Calculated properties

Task: estimate the PBEsol result for rhombohedral Lu2YLaO6 [R32, no. 155].
Answer: ΔH_f -3.61 eV atom⁻¹

Task: estimate the PBEsol result for monoclinic InTiN2 [C2/m, no. 12] (under uniaxial strain of +1% in the [010] direction, other dimensions fixed).
Answer: DOS within ~0.2 eV of E_F 0.424 states/eV per atom

Q: What does PBEsol give for monoclinic ordered Hf0.5Ti0.5N [C2, no. 5] (-2.4% (001) biaxial strain)?
A: The a is 5.228 angstrom, the lattice parameter b is 9.055 angstrom, the unit cell dimension c is 5.433 angstrom, the crystallographic density D_x is 10.41 g/cc, the average nearest-neighbor distance ⟨d_NN⟩ is 2.133 angstrom and the shortest Hf nearest-neighbour distance is 2.159 angstrom.

Q: What does r2SCAN give for PbCdTe2 [P3m1]?
A: The cell volume per atom is 40.9 Å3/atom.

Q: What does PET-OMAD-S (machine-learned potential) give for cubic ordered K0.5Na0.5ZnF3 [Fm-3m, no. 225] (at a pressure of 12 GPa)?
A: The lowest optical phonon frequency at Γ (imaginary shown as negative) is -145.8 cm⁻¹.

Task: estimate the r2SCAN result for monoclinic Sn5Si7 [Cm, no. 8] (-1% (001) biaxial strain).
Answer: a 18.05 angstrom, lattice parameter b 4.117 angstrom, unit cell dimension c 8.415 angstrom, crystallographic density D_x 4.308 g/cc, average nearest-neighbor distance ⟨d_NN⟩ 2.473 angstrom and shortest Si nearest-neighbour distance 2.352 angstrom

Q: What does PBEsol give for Cu4TiS4 [I-42m] (-1.5% biaxial strain in the (001) plane)?
A: The ε_⊥ (normal to the (001) plane) is 1.692 %.

Task: estimate the HSE06@PBE result for Si3GeO8 [C2/m].
Answer: theoretical smallest direct gap 5.542 eV

Task: estimate the PBE result for tetragonal PdZrCu2 [P4/mmm, no. 123].
Answer: theoretical bandgap 0.00 eV

Q: What does LDA give for Cd3S2Se [P3m1]?
A: The lowest optical phonon frequency at Γ (imaginary shown as negative) is 33.15 cm⁻¹.

Q: What does LDA give for tetragonal AgLiF2 [I41/amd, no. 141]?
A: The ΔH_f is -1.99 eV atom⁻¹.

Q: What does PBE give for cubic V2W [Fd-3m, no. 227] (with the lattice vectors of TaV2)?
A: The B_0 is 182 GPa.